SCAN+rVV10 gives Br₂FLa (R3m, rhombohedral) a calculated band gap of 4.13 eV.
DFT (LDA) predicts that Heusler Co₂SiV has a calculated band gap of 0.00 eV.